Calculated properties

* Ru3Pt in Imm2, (100) surface, 6.8 Å film: r²SCAN workfunction 4.85 eV
* OsSbSe(010) in P2_1/c, 6.3 Å film: PBE (remark: doubtful: it includes the strain energy of another functional's geometry) E_surf 1.12 J m-2
* Sn3Si in P-4m2: GFN1-xTB (tight binding) mixing enthalpy (reference states: Si and Sn, both in space group Fd-3m) 85.25 meV/atom
* Al7Cu in C2/m, silicon replacing aluminum (site 3 of 4), under -3.6% of biaxial strain in the (001) plane ({111} on the underlying cubic axes), 3.57% Si: LDA DOS within ~0.4 eV of EF 0.358 states/eV per atom
* zircon-type thorium(IV) silicate(110), 10.1 Å film: LDA ionization potential 7.31 eV
* ordered Ge0.25Si0.75 in C2: PBE DOS within ~0.4 eV of EF 0.131 states/eV per atom
* InKTe2 in I4/mcm, titanium replacing indium, 1 in 8: PBEsol cell spin magnetic moment 0.999 μ_B, largest atomic spin magnetic moment 0.694 μ_B
* GeSi2N4 in P21/m, (100) surface, 13.5 Å film: PBEsol+D3(BJ) calculated smallest direct gap 1.755 eV
* EuO in Fm-3m, neutral Eu vacancy, 32-atom cell: PBEsol (remark: doubtful) DOS within ~0.4 eV of EF 0.869 states/eV per atom, spin polarisation of the electronic states near the Fermi level 88.59 %
* 4H-metallic silver in P6_3/mmc: LAK DOS within ~0.4 eV of EF 0.271 states/eV per atom
* CoMnAs2 in Pmn21, (100) surface, 3.4 Å film: LDA calculated VBM–CBM gap 0.00 eV
* ordered InP0.6As0.4(11-20) in R3m, 8.4 Å film: PBEsol+D3(BJ) (remark: doubtful: it includes the strain energy of another functional's geometry) E_surf 0.86 J m-2